Computed values

With r2SCAN, we obtain for an interstitial Sn atom in organosilicate glass (SiCOH) with a single methyl group per Si (charge state q = +1, lowest-energy site per supercell, averaged over supercells) (remark: this method missed its lab check; the glass is a bond-switching model) a nearest-neighbor distance of Sn of 2.34 Å.

With HSE06, we obtain for the C_Si–H complex near the Si(001)/Si3N4 interface (3.8 angstroms inside the silicon from interface 1) (remark: one site in one model; not checked against measurements) a defect binding energy (positive if binding is favorable) relative to H_i placed 8.5 Å inside the Si, with the Fermi energy at the VBM of Si of 1.84 eV, an energy required to move the bound H to an interstitial site 8.5 Å into the Si when the Fermi level lies at mid-gap of Si of 1.84 eV and an energy cost of moving the bound H to an interstitial site 8.5 Å into the Si when the Fermi level lies at the Si conduction band minimum (CBM) of 1.31 eV.

Calculations on substitutional Ga on the Si site near the a-SiO2/a-InGaZnO4 interface, model 2 (2.8 Å deep in the a-SiO2 layer measured from interface 1, bonded to 4 O) with HSE06 (remark: one site in one model; a metastable level; this method missed its lab check) yield a vertical charge transition level above the VBM of amorphous InGaZnO4 (charge 0 → -1) of 2.64 eV, a relaxation energy after the vertical transition from charge 0 to -1 of 1.99 eV and a ΔQ = (Σ mi ΔR_i²)^½ between charge states 0 and -1 of 6.1 amu^½ Å.

With r2SCAN+rVV10, we obtain for the reaction SiHCl3(g) → SiHCl2* + Cl* (dissociative adsorption) at two top atoms that face each other across a trough (bare Si and bare Si) on Si(110) surface with all other surface sites capped by H (slab model with a 1.25 nm² lateral cell) (remark: not checked against measurements) an adsorption energy of the reactant before it reacts (negative values mean binding) of -0.30 eV and a reaction energy with the separated reactants as the zero of energy, to the product of -2.18 eV.

Calculations on the Nb_Zr–N_O pair in monoclinic zirconium oxide [P2_1/c] (charge -1, spin 1/2, on the O site with 4 Zr at a mean 2.21 Å, about C1 symmetry, nucleus: Zr with 7 O at 2.05 to 2.28 Å, 3.43 Å from the atom with the most spin) with DD-PBE0 on HSE06 geometries yield an integrated spin magnetization in the atom's Voronoi volume of 0.006 electrons.

With PBE0-D3(BJ)//ωB97X-D3(BJ), we obtain for the gas-phase dissociative ionization e⁻ + Hf(OMe)4(NMe3) → Hf(OMe)4⁺ + NMe3 + 2 e⁻ (remark: not checked against measurements) a thermodynamic threshold energy at 0 K of 9.64 eV.

With RPBE on rescaled r2SCAN geometries, we obtain for the bound vacancy–boron pair in cubic Au (gold) [Fm-3m] (equilibrated vacancies, P_B2H6 = P_H2 = 1 bar, provided no compound phase forms) (remark: not checked against measurements) a log10 of the boron solubility (atoms per host atom) at 100 °C of -19.0, a log10 of the boron solubility (atoms per host atom) at 400 °C of -7.8 and a log10 of the boron solubility (atoms per host atom) at 800 °C of -2.5.

Calculations on an In atom (bonded to 5 O; to 6 O without the defect; 3.96 Å from the defect) at an O vacancy (charge +2; the missing O was bonded to 2 Ga and 1 Zn; nearest metals Zn at 2.0 Å, Ga at 2.4 Å, Ga at 3.0 Å, Zn at 3.5 Å and In at 3.6 Å) in a-InGaZnO (In:Ga:Zn = 1:4:1) with r2SCAN (remark: such values missed their lab check, which had only other elements; a learned potential made the glass) yield a ¹¹⁵In NMR quadrupolar coupling parameter C_Q of 170 MHz and an asymmetry parameter η of the electric field gradient tensor of 0.18.